First-principles data

alpha-Al2O3 (R-3c), P on O's site, charge +1, C1 symmetry by r²SCAN -> P–O bond length at the defect 1.847 Å, net integrated spin magnetization 0 μ_B